Computed values

Compound & Space group & Theory & Result \\
\hline
Mg2SnSiN4 & I-4 & PET-MAD-S 1.6+D3(BJ) (machine-learned potential) & elastic modulus C44 137.0 GPa; VRH Poisson's ratio 0.264; isotropic aggregate VP 7.889 km/s; transverse sound velocity vt of the polycrystalline aggregate 4.469 km/s; Debye temperature ΘD from the average sound velocity 644.9 K \\
Mn-Fe-Co compound MnFeCo & #156 & PET-OMat-S (machine-learned potential) & elastic modulus C44 109.9 GPa; VRH Poisson's ratio 0.232; isotropic aggregate VP 6.252 km/s; transverse sound velocity vt of the polycrystalline aggregate 3.694 km/s; Debye temperature ΘD from the average sound velocity 560.0 K \\
Ti-W-Mo-Ni compound TiWMoNi & #216 & DFT-PBE & elastic modulus C44 93.98 GPa; VRH Poisson's ratio 0.349; isotropic aggregate VP 5.329 km/s; transverse sound velocity vt of the polycrystalline aggregate 2.566 km/s; Debye temperature ΘD from the average sound velocity 350.0 K \\
ordered AlAs0.5Sb0.5 & #160 & MACE-MPA-0 (machine-learned potential) & elastic modulus C44 24.63 GPa; VRH Poisson's ratio 0.301; empirically estimated Vickers hardness 4.190 GPa; isotropic aggregate VP 4.970 km/s; transverse sound velocity vt of the polycrystalline aggregate 2.651 km/s; Debye temperature ΘD from the average sound velocity 296.3 K \\